compound, space group, case, measured, method, remark, result
C (10-11) surface, R-3, "slab thickness 13.4 Å, H-passivated", -, PBE, doubtful: it includes the strain energy of another functional's geometry, surface energy referenced to the bulk and molecular H2 -1.609 J m-2
rock-salt NaCl, Fm-3m, "(110) surface, 5.9 Å film", NaCl (Fm-3m): ionisation energy 8.54 eV (photoelectric threshold), WC, -, ionization potential 6.03 eV
Ca-Cu-Pt compound CaCu4Pt, P-6m2, -, -, PET-OMAD-S (machine-learned potential), -, shear modulus (VRH average) 49.50 GPa; Hill Young's modulus EH 129.8 GPa; frequency of the highest optical mode at Γ in the computed cell 262.3 cm⁻¹; CaCu5–CaPt5 mixing energy (P6/mmm endmembers as reference) -102.3 meV per atom; Voigt-Reuss-Hill Poisson ratio ν_VRH 0.311; aggregate compressional wave velocity VP 4.487 km s⁻¹
ordered Al0.5In0.5P, P-4m2, -, -, PBE, -, InP–AlP mixing energy (F-43m endmembers as reference) 15.57 meV per atom
Se, P3121, "substitutional As atom, 1 in every 27 substituted", -, revPBE+D3(BJ), doubtful: it includes the strain energy of another functional's geometry, substitutional energy 0.17 eV
ordered Cs0.75K0.25F, Pm-3m, -, -, PBEsol, -, average electron effective mass 0.44 m0
Pd-In compound PdIn2, I4/mmm, "(010)-oriented surface, film 3.7 angstroms in thickness", -, optB88-vdW, -, work function φ 3.67 eV
yttrium scandium aluminum nitride YScAlN3, C2/m, "(100)-oriented surface, film 4.8 angstroms in thickness", -, PET-OMat-S (machine-learned potential), -, surface energy per unit area 2.04 J m-2
tr6-CaSi2, -, "Al dopant on a Si site (site 1 of 2), with 25% aluminum", -, LDA, -, D(E) averaged from about 0.4 eV below to about 0.4 eV above EF 0.305 states/eV per atom
zinc-blende AlAs, F-43m, "(110) surface, 4.1 Å film", "bulk AlAs (cubic, F-43m): smallest direct gap 2.95 eV", HSEsol, -, "computed direct gap Eg,dir 2.818 eV"
strontium zirconium tin oxide Sr2ZrSnO6, I4/m, -, -, rigid-ion Morse (force field), -, lowest zone-centre optic mode frequency (negative when imaginary) -45.33 cm⁻¹
ordered NiGe0.5Si0.5, P21, -, -, MACE-MPA-0 (machine-learned potential), -, compression modulus 157 GPa
Sc2GaN3, Cmc21, "(100) surface, 10.7 Å film", -, HSE06, -, computed band gap 1.89 eV
Cd3F2Br2Cl2, Fmmm, -, -, PBEsol, -, "orientationally averaged electronic relative permittivity εr,∞ 3.152"
RhO2, P42/mnm, "neutral H interstitial, 24-atom cell, O-rich", -, PBE, doubtful: it includes the strain energy of another functional's geometry, energy of formation -0.63 eV
Ge2CO2, I-4m2, "neutral vacancy on the O sublattice, 25-atom supercell", -, PBE+D3(BJ), -, average outward displacement of the defect's nearest neighbors -0.104 Å; maximum atomic displacement in the host lattice 0.104 Å
copper indium fluoride CuInF4, C2/m, "(100)-oriented surface, film 13.7 angstroms in thickness", -, PBEsol, -, surface energy per unit area 0.69 J m-2
Pt-Ni compound PtNi3, C2/m, "(100)-oriented surface, film 12.7 angstroms in thickness", -, PBE, -, D(E) averaged from about 0.2 eV below to about 0.2 eV above EF 1.661 states/eV per atom; DOS spin polarization near EF -77.20 %; maximum local spin moment 0.784 Bohr magnetons
ordered Al1.5Ga0.5O3, R3, "Sn dopant on an Al site (site 2 of 3), with 8.33% tin", -, LDA, -, total spin magnetic moment of the cell 0.926 Bohr magnetons; maximum local spin moment 0.631 Bohr magnetons
magnesium cadmium zinc sulfide Mg2CdZn3S6, P3m1, "neutral Mg antisite on the Zn site (site 1 of 3), 36-atom simulation cell, with respect to the elemental phases", -, LDA, -, energy of formation -1.31 eV
W2Se3Te, -, sheet, -, PBEsol, doubtful, ionization potential 4.81 eV
ordered In0.5Ga0.5As (010) surface, Cm, film 4.2 angstroms in thickness, -, PBE, -, surface energy per unit area 0.38 J m-2
ordered Sn0.5Ge0.5N (010) surface, Ima2, film 3.9 angstroms in thickness, -, MACE-MPA-0 (machine-learned potential), -, surface energy per unit area 0.78 J m-2
Ta-W compound TaW6, C2/m, "(001)-oriented surface, film 14.0 angstroms in thickness", -, r²SCAN, -, D(E) averaged from about 0.2 eV below to about 0.2 eV above EF 0.523 states/eV per atom
ordered MgAl0.75In0.25, R-3m, -, -, PBEsol, -, compression modulus 52 GPa
antimonselite (Sb2Se3), -, "As dopant on a Se site (3-fold site), 1 in every 24 substituted", -, r2SCAN+D3(BJ), -, substitutional energy 1.38 eV
YScSi2O7, C2, "Ga dopant on a Si site, 1 in every 6 substituted", -, PBE, -, substitutional energy 5.52 eV
FeSi-type PtGa, -, -, -, PBEsol, -, cell volume per atom 14.7 Å^3/atom
MoSeTe, P63mc, -, -, rev-vdW-DF2, -, unit-cell edge length a 3.418 Å; length of lattice vector c 13.50 Å; mass per unit volume 7.356 g/cc; average nearest-neighbor distance 2.610 Å; average interlayer spacing 6.748 Å
W, -, "substitutional Hf atom, 1 in every 32 substituted", -, PBE, -, unit-cell edge length a 3.191 Å; mean dopant–neighbour distance over the 8 closest atoms 2.804 Å; ΔV/V (per-atom volumes) 0.736 %
ordered PtS0.5Se1.5, P2/m, "freestanding sheet, 2 ML", -, r2SCAN+rVV10, -, work function φ 4.78 eV
CuAl2-type FeGe2 (101) surface, -, film 5.6 angstroms in thickness, -, MACE-MPA-0 (machine-learned potential), not the ground state, surface energy per unit area 1.04 J m-2